First-principles data

Calculations on fluorine diffusing interstitially in TaC (Fm-3m) (at rest F takes a site of C and pushes that atom out, at the highest saddle for diffusion in three dimensions, F next to 1 C and 3 Ta, host C displaced off the lattice sites) with r²SCAN yield a shortest F-C interatomic distance of 1.88 Å, a shortest F-Ta interatomic distance of 2.09 Å and a distance from F to the nearest ideal C lattice site (vacant) of 0.98 Å.